Calculated properties

- Ga5P3AsSb [No. 160]: r2SCAN formation energy from the elements -0.40 eV atom⁻¹
- Be3Ba3AsP2H3 [No. 146]: r2SCAN+D3(BJ) (remark: doubtful: it includes the strain energy of another functional's geometry) formation energy from the elements -0.83 eV atom⁻¹
- Cu2La4O [No. 139]: HSE06 formation energy from the elements -0.89 eV atom⁻¹
- SnCoLiNaO4 [No. 10]: optB86b-vdW (remark: doubtful: it includes the strain energy of another functional's geometry) formation energy from the elements -1.64 eV atom⁻¹
- downeyite (selenium dioxide): r2SCAN+D4 formation energy from the elements -0.74 eV atom⁻¹; vs measured: formation enthalpy = -225.4 kJ/mol (tetragonal, 298.15 K)
- CuNiMg2 [No. 123]: LDA (remark: doubtful: it includes the strain energy of another functional's geometry) formation energy from the elements -0.10 eV atom⁻¹
- Cu3Au2 [No. 166]: r2SCAN formation energy from the elements 0.05 eV atom⁻¹
- Ti7Ge [No. 200]: HSE06 formation energy from the elements -0.12 eV atom⁻¹
- Al5InP4As2 [No. 156]: HSE06 (remark: doubtful: it includes the strain energy of another functional's geometry) formation energy from the elements -0.61 eV atom⁻¹
- Nb3Ti2N5 [No. 187]: PET-OMat-S (machine-learned potential) formation energy from the elements -1.29 eV atom⁻¹
- AlCuRu [No. 129]: PBEsol formation energy from the elements -0.27 eV atom⁻¹
- AuPt2Ba3As3 [No. 155]: LDA (remark: doubtful: it includes the strain energy of another functional's geometry) formation energy from the elements -0.99 eV atom⁻¹
- Ti6ZnGa [Pm-3]: PET-OMAD-S (machine-learned potential) formation energy from the elements -0.24 eV atom⁻¹
- CuK4CsO2S [No. 123]: r2SCAN formation energy from the elements -1.20 eV atom⁻¹
- CaBa2Si6 [No. 148]: r2SCAN formation energy from the elements -0.40 eV atom⁻¹
- Sn2SeTe [P4/nmm]: WC formation energy from the elements -0.35 eV atom⁻¹
- Pt4ZrMg3 [No. 229]: MS-PBEl (remark: doubtful: it includes the strain energy of another functional's geometry) formation energy from the elements -0.87 eV atom⁻¹
- Ba4SbI2Cl3 [No. 8]: LDA (remark: doubtful: it includes the strain energy of another functional's geometry) formation energy from the elements -2.10 eV atom⁻¹
- NbRh2Pt [P4/mmm]: r2SCAN formation energy from the elements -0.65 eV atom⁻¹
- CuLa [No. 194]: MACE-MPA-0 (machine-learned potential) formation energy from the elements -0.09 eV atom⁻¹
- ordered Ga0.2In0.8N [No. 87]: SevenNet-l3i5 (machine-learned potential) formation energy from the elements 0.24 eV atom⁻¹
- HgPd5 [No. 65]: PBEsol formation energy from the elements -0.11 eV atom⁻¹
- PdNaCsO2 [No. 12]: PBEsol formation energy from the elements -1.01 eV atom⁻¹
- K5AuI4 [I4/mmm]: PBEsol formation energy from the elements -1.30 eV atom⁻¹
- ordered Hf0.5Ti0.5S3 [No. 6]: HSE06+D3(BJ) formation energy from the elements -1.39 eV atom⁻¹
- CaCu2SiS4 [No. 121]: PBEsol formation energy from the elements -0.89 eV atom⁻¹
- Al5N3P2 [No. 166]: LDA (remark: doubtful: it includes the strain energy of another functional's geometry) formation energy from the elements -0.95 eV atom⁻¹
- Cu2ScBaGe2 [No. 164]: PBEsol formation energy from the elements -0.59 eV atom⁻¹
- Zn3CdS3Te [No. 156]: r2SCAN+rVV10 formation energy from the elements -0.79 eV atom⁻¹
- AgHg2InTe2Se2 [Fmm2]: r2SCAN formation energy from the elements -0.33 eV atom⁻¹
- MgCdO2 [R-3m]: vdW-DF-cx formation energy from the elements -2.06 eV atom⁻¹
- AlGa3P2As2 [No. 42]: LDA formation energy from the elements -0.42 eV atom⁻¹